We ran PBEsol on Zr₂CuAsP [P3m1, No. 156] (under 5 GPa) and found that its electronic density of states near the Fermi level (within about 0.2 eV) is 0.501 states/eV per atom. We ran PBEsol on BaAg2 [P6/mmm] and found that its electronic density of states near the Fermi level (within about 0.2 eV) is 0.419 states/eV per atom, its average Fermi velocity is 5.807 10⁵ m/s, its arithmetic mean of the Voigt and Reuss shear moduli is 16.74 GPa, its Young's modulus (Voigt–Reuss–Hill average) is 43.91 GPa, its elastic constant C11 is 75.27 GPa and its elastic constant C12 is 42.67 GPa. When BaFe₂SnO₆ [P4/mmm, No. 123] is calculated with rSCAN (remark: doubtful: it includes the strain energy of another functional's geometry), the formation energy is -1.72 eV/atom. When SnGeC4 [P3m1] is calculated with LDA, the calculated band gap is 0.00 eV. We ran LDA on barium vanadium sulfide [Pm3̄m, No. 221] (under 2 GPa) (remark: doubtful) and found that its magnetic moment per atom is 0.06 μB/atom. We ran r2SCAN on Ag₂BiSbO₄ [C2, No. 5] (remark: doubtful: two programs disagree under PBEsol) and found that its cell length a is 7.931 Å, its b-axis length is 7.624 Å, its conventional unit-cell parameter β is 125.9 degrees and its mean distance between the silver site and the 6 closest atoms is 2.775 Å. We ran LDA on BaCu4P2 [R-3m] and found that its calculated band gap is 0.00 eV. We ran PBEsol+SOC on C₅H₁₃Cl₃N₂Mn [P2₁, No. 4] and found that its magnetic moment per atom is 0.21 μB/atom. We ran r2SCAN+D3(BJ) on BrI [F4̄3m, No. 216] and found that its volume is 49.6 A^3/atom. We ran r2SCAN on Ni9AlSn2 [I4/mmm] (I4/mmm order with 56% unlike pairs) and found that its ρ_calc is 9.095 g/cm^3, its mean nearest-neighbor separation is 2.525 Å, its cell length a is 5.158 Å and its c is 21.76 Å. We ran HISS on LuAgP₂ [P4/nmm, No. 129] and found that its calculated band gap is 0.00 eV. We ran r2SCAN on Ta₂Se₃ [P2₁/m, No. 11] (+1% [100] uniaxial strain) and found that its electronic density of states near the Fermi level (within about 0.2 eV) is 0.394 states/eV per atom. We ran HISS on MnGe4Te5 [I4] (remark: not the ground state) and found that its effective mass of electrons is 0.18 m_0. When boron subphosphide [R3̄m, No. 166] is calculated with PBEsol (remark: without LO-TO splitting), the maximum zone-center phonon frequency (no LO-TO splitting) is 1057 1/cm. We ran PBEsol on CsCrS₂ [Immm, No. 71] (FM state) and found that its formation energy is -0.95 eV/atom. We ran HSE06 on Co₄Pd₃Ni₃ [P3m1, No. 156] (+2% [112̄0] uniaxial strain, lateral dimensions fixed) and found that its electronic density of states near the Fermi level (within about 0.2 eV) is 0.303 states/eV per atom, its spin polarisation near the Fermi level is -27.53 % and its highest spin magnetic moment among all atomic sites is 2.395 μB.